monoclinic Bi2AlTi8 (space group C2/m)
functional: r²SCAN
average volume of titanium atoms by Bader partitioning: 15.3 Å³
average volume of aluminum atoms by Bader partitioning: 21.3 Å³
average volume of bismuth atoms by Bader partitioning: 31.0 Å³

orthorhombic CoCa3N3 (space group Cmcm)
functional: r²SCAN
average volume of calcium atoms by Bader partitioning: 12.9 Å³
average volume of cobalt atoms by Bader partitioning: 16.0 Å³
average volume of nitrogen atoms by Bader partitioning: 16.8 Å³

Mg2Co5AlB2 (space group P4/mbm)
functional: r²SCAN
average volume of magnesium atoms by Bader partitioning: 4.9 Å³
average volume of cobalt atoms by Bader partitioning: 14.6 Å³
average volume of aluminum atoms by Bader partitioning: 6.2 Å³
average volume of boron atoms by Bader partitioning: 8.2 Å³

rhombohedral Al8TiY3 (space group R3m)
functional: r²SCAN
average volume of yttrium atoms by Bader partitioning: 16.6 Å³
average volume of titanium atoms by Bader partitioning: 15.8 Å³
average volume of aluminum atoms by Bader partitioning: 20.6 Å³

orthorhombic Al3Zn3Zr2 (space group Pmmm)
functional: r²SCAN
average volume of zirconium atoms by Bader partitioning: 15.6 Å³
average volume of zinc atoms by Bader partitioning: 17.5 Å³
average volume of aluminum atoms by Bader partitioning: 16.4 Å³

ZrNiRu2B (space group P4/mmm)
functional: r²SCAN
average volume of zirconium atoms by Bader partitioning: 12.7 Å³
average volume of nickel atoms by Bader partitioning: 12.3 Å³
average volume of ruthenium atoms by Bader partitioning: 17.0 Å³
average volume of boron atoms by Bader partitioning: 6.8 Å³

tetragonal Dy5B2C5 (space group P4/ncc)
functional: r²SCAN
average volume of dysprosium atoms by Bader partitioning: 15.5 Å³
average volume of boron atoms by Bader partitioning: 5.0 Å³
average volume of carbon atoms by Bader partitioning: 18.0 Å³

CrPa8S17 (space group C2/m)
functional: r²SCAN
average volume of chromium atoms by Bader partitioning: 9.9 Å³
average volume of protactinium atoms by Bader partitioning: 19.3 Å³
average volume of sulfur atoms by Bader partitioning: 24.4 Å³